DFT results

With r2SCAN+rVV10, we obtain for K2TlCuCl4 (space group Cmcm) a centre of gravity of the occupied Cu 3d states with respect to the top of the valence band of -0.54 eV, an electron occupation of the 3p subshell per chlorine atom of 5.7 and a centre of gravity of the occupied Cl 3p states with respect to the top of the valence band of -3.31 eV.
Calculations on the copper chromium zirconium sulfide CuCrZrS4 (space group Imma, No. 74) with r²SCAN yield a centre of gravity of the occupied S 3p states with respect to the top of the valence band of -3.51 eV.
Calculations on the potassium silver uranium sulfide K2Ag2US4 (space group C2/m, No. 12) with r²SCAN yield a centre of gravity of the occupied U 5f states with respect to the top of the valence band of -0.95 eV, an electron occupation of the 3p subshell per sulfur atom of 4.8 and a centre of gravity of the occupied S 3p states with respect to the top of the valence band of -3.09 eV.
Calculations on the cesium erbium niobium bromide CsErNb6Br18 (space group P-31c, No. 163) with r2SCAN+rVV10 yield a centre of gravity of the occupied Br 4p states with respect to the top of the valence band of -3.77 eV.